formula	space group	system	method	remark	result	measured
Ba2CoAs2O8	P-1	-	HSE	-	optical dielectric constant 2.90; real part of the refractive index 1.70; optical anisotropy Δn 0.076; electronic zero-frequency reflectivity R(0) 0.068; electronic part of the polarisability (αel) 19.8 Å³ per formula unit	-
Ca3B2S6	C2/c	negative charge carriers (e⁻)	HSE06 + spin-orbit coupling	-	Seebeck coefficient S at T = 300 K and doping concentration 1e+18 cm⁻³ -630 μV/K; Seebeck coefficient S at T = 300 K and doping concentration 1e+19 cm⁻³ -433 μV/K; Seebeck coefficient S at T = 300 K and doping concentration 1e+20 cm⁻³ -241 μV/K; Seebeck coefficient S at T = 300 K and doping concentration 1e+21 cm⁻³ -85 μV/K	-
tellurium dioxide	Pmc2_1	hole transport	r2SCAN + spin-orbit coupling	-	Seebeck coefficient S at T = 600 K and doping concentration 1e+18 cm⁻³ 689 μV/K; Seebeck coefficient S at T = 600 K and doping concentration 1e+19 cm⁻³ 491 μV/K; Seebeck coefficient S at T = 600 K and doping concentration 1e+20 cm⁻³ 295 μV/K; Seebeck coefficient S at T = 600 K and doping concentration 1e+21 cm⁻³ 121 μV/K	-
yttrium fluoride	P6_3/m	at 600 K	r²SCAN	-	phonon thermal conductivity along the a axis 2.9 W/(m·K); lattice thermal conductivity along the b axis 2.9 W/(m·K); lattice thermal conductivity κl in the c direction 4.9 W/(m·K)	-
CaF2-type platinum dialuminide	-	-	r²SCAN	-	total e–ph coupling constant 0.43; Σλ_ν/λ for the three lowest phonon branches (ν = 1–3) 57 %; SC transition temperature (Tc) 0.43 K; Tc^aniso 0.44 K; superconducting transition temperature from the McMillan formula 0.56 K; superconducting transition temperature from the Allen–Dynes formula 0.57 K	superconducting temperature = 0.5 K (CaF2 type)
iron(II,III) oxide	Cmcm	-	HSE	-	optical dielectric constant 7.10; real part of the refractive index 2.66; optical anisotropy Δn 0.379; electronic zero-frequency reflectivity R(0) 0.206; electronic part of the polarisability (αel) 11.1 Å³ per formula unit	Fe3O4 (Fd-3m): refractive index = 2.42 (at 589 nm, 298 K)
chromium(III) fluoride	R-3c	at 300 K	r2SCAN+U	-	single-grain lattice thermal conductivity κl (a axis, 100 nm grain) 11 W/(m·K); intragranular κ_lat along the b axis (grain size 100 nm) 11 W/(m·K); κL ∥ c (within one 100 nm grain) 17 W/(m·K)	-
FeMgSiO4	Pnma	at 600 K	r2SCAN+U	-	κ_lat 3.6 W/(m·K); κ_lat without phonon-isotope scattering 3.7 W/(m·K); lattice thermal conductivity at a grain size of 100 nm 3.2 W/(m·K); phonon thermal diffusivity 1.1 mm²/s; heat capacity at constant volume (Cv) 3.45 MJ/(m³ K); heat-capacity-weighted relative anharmonic linewidth (% of phonon frequency) 3.8	-
Sn2SiS4	P2_1/c	-	r2SCAN+rVV10	-	specific heat capacity at constant volume cV (T = 298 K) 0.395 kJ/(kg K)	-
ordered ZnTe0.5Se0.5	P-4m2	at 600 K	r2SCAN+rVV10	-	κ_lat 5.6 W/(m·K); κ_lat without phonon-isotope scattering 5.7 W/(m·K); lattice thermal conductivity at a grain size of 100 nm 3.3 W/(m·K); phonon thermal diffusivity 3.5 mm²/s; heat capacity at constant volume (Cv) 1.62 MJ/(m³ K); heat-capacity-weighted relative anharmonic linewidth (% of phonon frequency) 3.0	-
MgGeP2	P-4m2	electrons	r2SCAN + spin-orbit coupling	The undoped crystal's own electrons and holes change the coefficient by 10 μV/K or more up to 10¹⁸ per cm³ at 600 K and up to 10¹⁹ at 900 K, and the second set's often at heavier doping and lower temperature too. Those values hang on the gap, and on giving electrons and holes the same relaxation time. r2SCAN usually makes a gap too narrow. HSE06 gives these bands a gap of 1.01 eV	maximum S²σ/τ at 300 K for abs(S) ≥ 100 μV/K 5.8 ×10¹⁰ W/(m K² s); maximum S²σ/τ at 600 K for abs(S) ≥ 100 μV/K 17 ×10¹⁰ W/(m K² s); maximum S²σ/τ at 900 K for abs(S) ≥ 100 μV/K 50 ×10¹⁰ W/(m K² s)	-
Cu2Bi2O2TeSe	P4mm	-	r²SCAN	-	piezoelectric stress coefficient e33 maximized over crystal orientation 0.78 C/m²; maximum d33 over all directions 7.8 pC/N; maximum shear piezoelectric charge constant 12.0 pC/N; hydrostatic charge coefficient dh (absolute value) 7.7 pC/N; maximum longitudinal piezoelectric voltage coefficient g33* 21.2 mV m/N; largest squared thickness coupling factor 1.7 %	-
Mo3CsS3	P6_3/m	-	r²SCAN	-	V/N 24.3 A^3/atom	-
Sc2AlVO6	R3	-	r2SCAN+U	-	average on-site force constant of Sc 252 N/m; average on-site force constant of Al 274 N/m; average on-site force constant of V 325 N/m; average on-site force constant of O 212 N/m	-
MgCu2SiSe4	I-42m	at 600 K	r²SCAN	-	percentage ratio of third-order to harmonic forces under classical thermal sampling 29; percentage contribution of four-phonon processes to the scattering of heat-carrying phonons 27; coherence contribution to lattice thermal conductivity in percent 8	-
CaIn2O4	Fd-3m	-	r²SCAN	-	mean static relative permittivity εs 9.2; average polar phonon energy 69 meV; average phonon energy 39 meV	-